First-principles data

Formula & System & Method & Remark & Result \\
\hline
amorphous form of InGaZnO$_{4}$ & 96 O atoms, quenched, defect-free, sample ID 2 & HSE06 on r²SCAN geometries & such values missed their lab check; a learned potential made the glass & mean abs(C_Q) of O-17 over all sites 3.82 MHz; magnitude of the ¹⁷O quadrupole coupling constant C_Q averaged over the 50 atoms with 3 metal nearest neighbors 4.89 MHz; magnitude of the ¹⁷O quadrupole coupling constant C_Q averaged over the 45 atoms with 4 metal nearest neighbors 2.67 MHz \\
amorphous HfO$_{2}$ with 6.7×10¹⁴ OH/cm² & reaction C3H7Cl2Si* + H* → C3H8 + Cl2Si* at a full inhibitor layer of trichloro(propyl)silane (bound by Si(nPr)Cl3 + H* → SiC3H7Cl2* + HCl; 2.5 per nm²), 1.19 nm² periodic slab model & transition-state theory on HSE06-D3(BJ)//r²SCAN+rVV10 & r2SCAN+rVV10 missed its lab check on layers' densities and losses; a lower path may exist; one patch of a glass that a learned potential made; the loss may only thin the layer; with estimated vibrations & log10 of the site-normalised net rate (s⁻¹) at 150 °C, parallel reactions not considered -16.6; log10 of the site-normalised net rate (s⁻¹) at 250 °C, parallel reactions not considered -11.0; log10 of the site-normalised net rate (s⁻¹) at 350 °C, parallel reactions not considered -7.2; log10 of the site-normalised net rate (s⁻¹) at 450 °C, parallel reactions not considered -4.5 \\